Task: estimate the PBEsol on HSE06 geometries result for Mo on Al's site in wurtzite AlN (P63mc) (charge +2, spin 1/2, about Cs symmetry, nucleus: N with 1 Mo at 1.91 Å and 3 Al at 1.94 to 1.97 Å, 1.91 Å from the atom with the most spin, mean of 2 alike).
Answer: a_iso(¹⁴N) -1.68 MHz, ¹⁴N dipolar HFCC A_dip (A∥ = A_iso + 2A_dip) 2.79 MHz, ¹⁴N nuclear quadrupole coupling constant -0.66 MHz and N↑ − N↓ in the atom's Voronoi cell 0.053 electrons